First-principles data

| Crystal | System | Method | Intrinsic atomic orbital charge on the central Ge [e] | Intrinsic atomic orbital charge on the leaving Si [e] |
|---|---|---|---|---|
| the first intermediate in the aqueous oxidation of the Ge-Si bond of Ge(OH)3-SiH3 (a cluster model of SiGe) by H2O2 with HCl | 3 further explicit waters, etchant at 1 mol/L, its parts already together, multistep oxidation; at this point: with the bond broken and nothing in its place | ωB97M-V/SMD//B3LYP-D4 | 0.89 | 1.02 |